First-principles data

free pair of neutral manganese and platinum atoms, zero of energy at infinitely separated atoms, lowest electronic state obtained | scalar-relativistic PBE0 (remark: not checked against measurements; lacks spin-orbit coupling, which matters here) | E_int at R = 1.6 Å: 6.224 eV | E_int at R = 1.8 Å: 0.230 eV | E_int at R = 2 Å: -2.081 eV
free pair of neutral helium and ruthenium atoms, zero of energy at infinitely separated atoms, lowest electronic state obtained | scalar-relativistic LDA (remark: not checked against measurements) | E_int at R = 1.3 Å: 2.340 eV | E_int at R = 1.4 Å: 1.188 eV | E_int at R = 1.5 Å: 0.596 eV | E_int at R = 1.6 Å: 0.335 eV | E_int at R = 1.8 Å: 0.292 eV | E_int at R = 2 Å: 0.198 eV